Simulation summary

r²SCAN run on PdAuGa4 in I41/amd finished: electric field gradient (EFG) Vzz at palladium nuclei = -0.30 ×10²¹ V/m², ηQ(Pd) = 0.00, absolute value of eQV_zz/h at the palladium nucleus = 4.76 MHz, highest nuclear quadrupole resonance frequency of palladium = 1.43 MHz, electric field gradient (EFG) Vzz at gallium nuclei = -2.15 ×10²¹ V/m², ηQ(Ga) = 0.94
r²SCAN run on RbIO₃ in R3m finished: electric field gradient (EFG) Vzz at rubidium nuclei = 0.57 ×10²¹ V/m², ηQ(Rb) = 0.00, absolute value of eQV_zz/h at the rubidium nucleus = 1.86 MHz, highest nuclear quadrupole resonance frequency of rubidium = 0.928 MHz, electric field gradient (EFG) Vzz at iodine nuclei = -53.0 ×10²¹ V/m², ηQ(I) = 0.00
r2SCAN+rVV10 run on Cs2SnBr4Cl2 in C2/m finished: electric field gradient (EFG) Vzz at cesium nuclei = 2.69 ×10²¹ V/m², ηQ(Cs) = 0.52, absolute value of eQV_zz/h at the cesium nucleus = 0.223 MHz, highest nuclear quadrupole resonance frequency of cesium = 0.046 MHz, electric field gradient (EFG) Vzz at tin nuclei = 0.43 ×10²¹ V/m², ηQ(Sn) = 0.79
r²SCAN run on MnPt₅As in P4/mmm finished: electric field gradient (EFG) Vzz at manganese nuclei = -0.05 ×10²¹ V/m², ηQ(Mn) = 0.00, absolute value of eQV_zz/h at the manganese nucleus = 0.423 MHz, highest nuclear quadrupole resonance frequency of manganese = 0.127 MHz, electric field gradient (EFG) Vzz at arsenic nuclei = 2.94 ×10²¹ V/m², ηQ(As) = 0.00